Within HSE06-D3(BJ)//r²SCAN+rVV10, the etch step (*O)3Zr(OH) + HF(g) → (*O)3ZrF + H2O(g) (HF replacing OH; Zr in place of the reacting Si atom) on α-cristobalite SiO2(101) surface with 4.9 single silanols/nm² (computational cell spanning 1.63 nm² in the surface plane) (remark: r2SCAN+rVV10 missed its lab check on barriers; a barrierless path may exist; a higher saddle may lie on the way; the saddle covers only a later part of the step; the saddle covers only part of the step) is found to have an activation energy of the reverse reaction starting from the adsorbed products of 0.05 eV.
The etch step (*Si)3SiF + HF(g) + NH3(g) → (*Si)2SiF2 + *SiH + NH3(g) (HF breaking the Si-Si back bond, with NH3 as the proton's relay) on H-terminated Si(111) with one H per top-layer Si atom (simulation cell with a 1.15 nm² cross-section parallel to the surface) was studied in ωB97M-V//r²SCAN+rVV10 (remark: r2SCAN+rVV10 missed its lab check on barriers; a higher saddle may lie on the way; the saddle covers only a later part of the step; the saddle covers only part of the step), where its activation energy of the reverse reaction, measured from the adsorbed products equals 1.64 eV.